First-principles data

At the DFT (PBEsol) level, KCeTiO4 (space group P4/nmm) shows a max. atomic spin moment ms of 0.682 μB.
At the r2SCAN meta-GGA level, rhombohedral Ag3 Co1 F6 (space group R-3) shows a max. atomic spin moment ms of 3.160 μB.